DFT results

Crystal; Symmetry; Theory; Formation energy from the elements [eV atom⁻¹]
Au5AgPd2; Pbam; r²SCAN; -0.1